DFT results

| Crystal | Symmetry | System | Theory | Remark | Result |
|---|---|---|---|---|---|
| (110) cubic Ru-Co-Ni-Al compound RuCoNiAl surface | F-43m, #216 | 4.1 Å thick layer | DFT-PBEsol | - | mean distance to the closest neighbouring atom 2.430 angstrom; separation of the film's two opposite outermost atomic planes 2.537 angstrom; minimum interatomic distance 2.395 angstrom |
| (100) tetragonal Ga3AsSb2 surface | I-4m2, #119 | 4.2 Å thick layer | PBEsol+D3(BJ) | doubtful: it includes the strain energy of another functional's geometry | E_surf 0.7 J/m2 |
| rhombohedral Nb2CS2 | R-3m, #166 | - | DFT (LDA) | - | mean density of states in a window of roughly ±0.2 eV centred on EF 0.317 states/eV per atom |
| trigonal Be-Ga-Ti compound BeGa2Ti3 | P-3m1, #164 | - | DFT-r2SCAN | - | crystal density 5.498 g/cm³; mean distance to the closest neighbouring atom 2.638 angstrom; cell parameter a 4.359 angstrom; c lattice constant 5.359 angstrom; mean Be–neighbor distance (8 nearest neighbors) 2.669 angstrom; mean Ga–neighbor distance (8 nearest neighbors) 2.675 angstrom |
| SnGe4STe4 | Cm | neutral Te vacancy (site 1 of 4), 30-atom cell | PBE0 | doubtful | calculated largest energy gap near the Fermi level 0.667 eV |
| fcc Ir | Fm-3m | (110) surface, 6.8 Å film | DFT-PBE | - | mean distance to the closest neighbouring atom 2.614 angstrom; separation of the film's two opposite outermost atomic planes 5.198 angstrom; minimum interatomic distance 2.599 angstrom |
| trigonal Hf2TiC3 (hafnium titanium carbide) | P-3m1, #164 | - | DFT-PBEsol | - | volume per atom 12 Å3/atom |
| In2AlP3 | P-3m1 | (10-10) surface, 13.2 Å film | DFT-PBE | - | calculated band gap 0.0 eV |